DFT results

r²SCAN with spin–orbit coupling gives conduction electrons in double perovskite LiSr2ReO6 (I4/m) a S (300 K, doping 1e+18 cm⁻³) of -604 μV/K, a S (300 K, doping 1e+19 cm⁻³) of -407 μV/K, a S (300 K, doping 1e+20 cm⁻³) of -218 μV/K and a S (300 K, doping 1e+21 cm⁻³) of -84 μV/K.
HSE06 with spin–orbit coupling predicts that electrons in Ba2AgCuS2F2 (P-4m2) has a S (300 K, doping 1e+18 cm⁻³) of -371 μV/K, a S (300 K, doping 1e+19 cm⁻³) of -184 μV/K and a S (300 K, doping 1e+20 cm⁻³) of -55 μV/K.